compound	case	functional	remark	result
Mo(PF3)5 adsorbed on Si-terminated Mo5Si3(110)	-	rev-vdW-DF2	-	minimum adsorbate–surface Mo–Si distance 2.94 angstrom; d$_{max}$(Mo-P) within the adsorbate 2.40 angstrom; d$_{max}$(F-P) within the adsorbate 1.59 angstrom
MoCl5 adsorbed on Si-terminated Mo3Si(110) precovered with 8.9 Si per nm²	1.35 nm² cell	rev-vdW-DF2	it may split as it lands	minimum adsorbate–surface Mo–Si distance 2.51 angstrom; minimum adsorbate–surface Cl–Si distance 2.19 angstrom; d$_{max}$(Mo-Cl) within the adsorbate 2.72 angstrom
MoBr$_{4}$ on the Si-precovered (16.9 atoms nm⁻²), Si-terminated tetragonal MoSi$_{2}$(112) surface	1.24 nm² cell	rev-vdW-DF2	the surface itself rearranges; the layer rearranges into a lower form than its reference; an adsorbed state may be short-lived; the layer has a lower arrangement that the search missed	minimum adsorbate–surface Mo–Si distance 2.48 angstrom; minimum adsorbate–surface Br–Si distance 2.45 angstrom; d$_{max}$(Mo-Br) within the adsorbate 2.74 angstrom